According to DFT-PBE, ordered In0.5GaAl0.5O3 in Cm (at 9 GPa) has an average electron effective mass of 0.25 m_e.